First-principles data

## Ga3AlPAs3 (space group R3m, no. 160), +1.2% biaxial strain parallel to (11-20)
r²SCAN results
lowest Γ-point phonon frequency excluding acoustic modes (imaginary reported as negative): 54.10 1/cm

## TiAl (space group Fd-3m, no. 227)
PBEsol results
theoretical energy gap: 0.00 eV
observed: TiAl (phase not stated): band gap = 0 eV (metallic, no gap)